{"compound": "CaIrP", "space_group": "I41md", "system": "(110) surface, 11.7 Å film", "method": "GGA-PBEsol", "surface energy γ [J m-2]": 1.2}
{"compound": "AuZn2Ga", "space_group": "P4/mmm", "system": "(110) surface, 9.8 Å film", "method": "PET-MAD-S 1.6 (machine-learned potential)", "surface energy γ [J m-2]": 0.5}
{"compound": "ditungsten carbide", "space_group": "P-31m", "system": "(11-20)-oriented surface, 7.8 Å thick", "method": "HSEsol", "remark": "doubtful: it includes the strain energy of another functional's geometry", "surface energy γ [J m-2]": 3.9}
{"compound": "CaCuO2", "space_group": "Cmmm", "system": "(1 1 0)-oriented surface, 13.5 Å thick", "method": "HSE06 hybrid DFT", "remark": "doubtful: it includes the strain energy of another functional's geometry", "surface energy γ [J m-2]": 1.3}
{"compound": "Au8ZnAl2", "space_group": "P-1", "system": "(1 0 0)-oriented surface, 9.0 Å thick", "method": "r2SCAN+SOC", "remark": "doubtful: it includes the strain energy of another functional's geometry", "surface energy γ [J m-2]": 0.9}
{"compound": "AuSnSb2", "space_group": "Cmmm", "system": "(1 0 0)-oriented surface, 5.9 Å thick", "method": "GGA-PBEsol", "surface energy γ [J m-2]": 0.4}
{"compound": "MgLaRhSi2", "space_group": "I-4m2", "system": "(1 0 0)-oriented surface, 4.1 Å thick", "method": "GGA-PBEsol", "surface energy γ [J m-2]": 1.3}
{"compound": "aluminum niobate", "space_group": "C2/c", "system": "(0 1 0)-oriented surface, 10.1 Å thick", "method": "WC", "remark": "doubtful: it includes the strain energy of another functional's geometry", "surface energy γ [J m-2]": 1.9}
{"compound": "ZnHfN2", "space_group": "I-42d", "system": "(1 1 0)-oriented surface, 6.6 Å thick", "method": "r2SCAN meta-GGA", "surface energy γ [J m-2]": 1.8}
{"compound": "Sc5Bi", "space_group": "Cmmm", "system": "(0 1 0)-oriented surface, 7.0 Å thick", "method": "HSE06 hybrid DFT", "remark": "doubtful: it includes the strain energy of another functional's geometry", "surface energy γ [J m-2]": 1.5}
{"compound": "Sr2Pt2Sn", "space_group": "C2/c", "system": "(010) surface, 8.9 Å film", "method": "mBEEF", "remark": "doubtful: it includes the strain energy of another functional's geometry", "surface energy γ [J m-2]": 0.9}
{"compound": "K2NiF4-type Cs2AgF4", "space_group": "I4/mmm", "system": "(1 0 0)-oriented surface, 11.1 Å thick", "method": "HSE06 hybrid DFT", "remark": "doubtful: it includes the strain energy of another functional's geometry", "surface energy γ [J m-2]": 0.1}
{"compound": "Sr4Cu2Al3", "space_group": "C2/m", "system": "(010) surface, 8.0 Å film", "method": "GGA-PBEsol", "surface energy γ [J m-2]": 0.8}
{"compound": "NbV2C2", "space_group": "R-3m", "system": "(11-20)-oriented surface, 10.5 Å thick", "method": "HSE06 hybrid DFT", "remark": "doubtful: it includes the strain energy of another functional's geometry", "surface energy γ [J m-2]": 3.4}
{"compound": "Nb5Pd2", "space_group": "I4/mmm", "system": "(1 0 0)-oriented surface, 4.9 Å thick", "method": "HSE06 hybrid DFT", "remark": "doubtful: it includes the strain energy of another functional's geometry", "surface energy γ [J m-2]": 2.4}
{"compound": "Ru2NiAl3", "space_group": "P4/mmm", "system": "(1 1 0)-oriented surface, 4.2 Å thick", "method": "HSE06 hybrid DFT", "remark": "doubtful: it includes the strain energy of another functional's geometry", "surface energy γ [J m-2]": 2.4}
{"compound": "Sc3RhGaAl2Sn2", "space_group": "Amm2", "system": "(0 1 0)-oriented surface, 17.9 Å thick", "method": "r2SCAN+rVV10", "surface energy γ [J m-2]": 1.2}
{"compound": "InGaSSe", "space_group": "Pmn21", "system": "(1 0 0)-oriented surface, 3.9 Å thick", "method": "r2SCAN meta-GGA", "surface energy γ [J m-2]": 0.4}
{"compound": "triclinic CuWO4", "space_group": "P-1", "system": "(110) surface, 3.4 Å film", "method": "DFT-LDA", "remark": "not the ground state; doubtful: it includes the strain energy of another functional's geometry", "surface energy γ [J m-2]": 0.7}
{"compound": "Ag2CuInSe4", "space_group": "I-42m", "system": "(1 0 0)-oriented surface, 7.1 Å thick", "method": "r2SCAN meta-GGA", "surface energy γ [J m-2]": 0.2}
{"compound": "Al5S8", "space_group": "F-43m", "system": "(0 0 1)-oriented surface, 14.7 Å thick", "method": "SevenNet-0 (machine-learned potential)", "surface energy γ [J m-2]": 0.1}
{"compound": "MgSO4", "space_group": "I41/amd", "system": "(110) surface, 9.3 Å film", "method": "r2SCAN+rVV10", "surface energy γ [J m-2]": 0.7}
{"compound": "Sc2FeC2", "space_group": "C2/m", "system": "(0 1 0)-oriented surface, 9.2 Å thick", "method": "r2SCAN+rVV10", "remark": "doubtful: it includes the strain energy of another functional's geometry", "surface energy γ [J m-2]": 1.6}
{"compound": "BaPdCuGa", "space_group": "R3m", "system": "(11-20)-oriented surface, 6.6 Å thick", "method": "WC", "remark": "doubtful: it includes the strain energy of another functional's geometry", "surface energy γ [J m-2]": 0.9}
{"compound": "Au2SnSb", "space_group": "R3m", "system": "(11-20)-oriented surface, 8.3 Å thick", "method": "MACE-MPA-0 (machine-learned potential)", "surface energy γ [J m-2]": 0.3}
{"compound": "Co3PtCu3", "space_group": "R3m", "system": "(11-20)-oriented surface, 6.4 Å thick", "method": "MACE-MPA-0 (machine-learned potential)", "surface energy γ [J m-2]": 1.7}
{"compound": "AuCu2SiS4", "space_group": "I-42m", "system": "(100) surface, 8.0 Å film", "method": "HSE06 hybrid DFT", "remark": "doubtful: it includes the strain energy of another functional's geometry", "surface energy γ [J m-2]": 0.4}
{"compound": "CsMnVCl6", "space_group": "P312", "system": "(11-20) surface, 6.3 Å film", "method": "r2SCAN meta-GGA", "remark": "doubtful: the reference from which the result counts may be unsound", "surface energy γ [J m-2]": 0.1}
{"compound": "Ti6RuFe", "space_group": "I4/mmm", "system": "(100) surface, 10.6 Å film", "method": "GGA-PBEsol", "surface energy γ [J m-2]": 2.1}
{"compound": "AgCuSn", "space_group": "I4/mmm", "system": "(1 0 0)-oriented surface, 6.2 Å thick", "method": "GGA-PBEsol", "surface energy γ [J m-2]": 0.9}
{"compound": "Zr4NbC4", "space_group": "I4/m", "system": "(0 0 1)-oriented surface, 7.0 Å thick", "method": "PET-OMat-S (machine-learned potential)", "surface energy γ [J m-2]": 1.6}
{"compound": "Pd3Ni2", "space_group": "C2/c", "system": "(110) surface, 8.2 Å film", "method": "HSE06 hybrid DFT", "remark": "doubtful: it includes the strain energy of another functional's geometry", "surface energy γ [J m-2]": 1.5}